Computed values

GGA-PBEsol gives Te substituting for S (site 4 of 4) in Hg2ZnS2Se (Cm) (1 in 12) a substitution energy E_sub of 0.6 eV.

PET-OMat-S (machine-learned potential) gives an Au_Mn center in Cu3Au-type MnNi3 (1 in 8) a substitution energy E_sub of 1.0 eV.

GGA-PBEsol predicts that a Sn_S center (site 7 of 7) in monoclinic Ag4CdGe2S7 (Cc, monoclinic) (1 in 14) has a substitution energy E_sub of 1.7 eV.

HSE gives a Pb_Ga center (site 1 of 2) in monoclinic As4GaIn3 (Cm, monoclinic) (1 in 6) (remark: doubtful: it includes the strain energy of another functional's geometry) a substitution energy E_sub of 1.3 eV.

SevenNet-l3i5 (machine-learned potential) predicts that an O_N center in orthorhombic As2Ga4NP (Pmm2, orthorhombic) (1 in 4) has a substitution energy E_sub of -2.4 eV.

PET-OMat-S+D3(BJ) (machine-learned potential) predicts that a Sn_Al center (site 1 of 2) in monoclinic monocalcium aluminate (P21/m, monoclinic) (1 in 8) has a substitution energy E_sub of 6.1 eV.

GGA-PBEsol gives an Ag_Pd center (site 2 of 3) in monoclinic Al6AuPd5 (P2/m, monoclinic) (1 in 20) a substitution energy E_sub of 1.6 eV.

r²SCAN predicts that a Bi_Sn center (next to 6 Pd and 3 Pt) in hexagonal PdPtSn (P-62m, hexagonal) (1 in 9) has a substitution energy E_sub of 1.0 eV.

vdW-DF3-opt1 gives an Ir_Te center in β-gallium telluride (1 in 16) (remark: doubtful: it includes the strain energy of another functional's geometry) a substitution energy E_sub of 2.7 eV.

r²SCAN gives Ta substituting for Ca in Sr2CaAu2 (P4/mbm) (1 in 6) a substitution energy E_sub of 3.5 eV.

HSE gives a Cu_Ru center in tetragonal B2NiRu2 (P4/mbm, tetragonal) (1 in 16) (remark: doubtful: it includes the strain energy of another functional's geometry) a substitution energy E_sub of 0.7 eV.

vdW-DF3-opt2 gives a Te_Se center in rhombohedral Bi2PtSe (R-3m, rhombohedral) (1 in 7) a substitution energy E_sub of 0.3 eV.

LDA gives a Sb_Nb center (site 1 of 3) in hexagonal Nb2SSe3 (P-6m2, hexagonal) (1 in 12) (remark: doubtful: it includes the strain energy of another functional's geometry) a substitution energy E_sub of 4.0 eV.

r²SCAN predicts that an Au_Mg center in triclinic Mg2Pb5Se7 (P-1, triclinic) (1 in 4) has a substitution energy E_sub of 3.4 eV.

PET-MAD-S 1.6 (machine-learned potential) predicts that a Ga_Sn center (next to 4 Hf, 4 Nb and 1 Zr) in tetragonal HfNb2Sn2Zr (I4mm, tetragonal) (1 in 10) has a substitution energy E_sub of -0.3 eV.

r²SCAN gives a Fe_Ga center (site 3 of 3) in monoclinic Al4Ga3N7 (Cm, monoclinic) (1 in 6) a substitution energy E_sub of 1.6 eV.

r²SCAN predicts that a Hf_Zr center in orthorhombic YZnZr (Cmcm, orthorhombic) (1 in 12) has a substitution energy E_sub of 0.1 eV.

r2SCAN+rVV10 gives an Au_Ge center in alpha-germanium telluride (1 in 16) (remark: doubtful: it includes the strain energy of another functional's geometry) a substitution energy E_sub of 0.5 eV.

r2SCAN+rVV10 predicts that a Sb_S center in tetragonal Al2SSe2 (I41md, tetragonal) (1 in 6) has a substitution energy E_sub of 2.7 eV.

LDA predicts that a Cd_Ga center (site 4 of 8) in monoclinic Ga8S2Se3Te3 (Cm, monoclinic) (1 in 16) (remark: doubtful: it includes the strain energy of another functional's geometry) has a substitution energy E_sub of 0.7 eV.

GGA-PBEsol gives Sn substituting for Al (next to 6 Al, 3 Ta and 3 Zr) in Zr3Ta3Al2C4 (P3m1) (1 in 6) a substitution energy E_sub of -0.4 eV.

r²SCAN gives a Pt_Ni center (8-fold site) in CaCu5-type Ni5Yb (1 in 30) (remark: doubtful: it includes the strain energy of another functional's geometry) a substitution energy E_sub of -1.0 eV.

rev-vdW-DF2 gives a W_Nb center (next to 3 S and 3 Se) in trigonal Li2Nb2SSe3 (P3m1, trigonal) (1 in 8) (remark: doubtful: it includes the strain energy of another functional's geometry) a substitution energy E_sub of 2.8 eV.

MACE-MPA-0 (machine-learned potential) gives a Pd_Co center in orthorhombic CoNiSi4 (Pmmn, orthorhombic) (1 in 4) a substitution energy E_sub of 1.2 eV.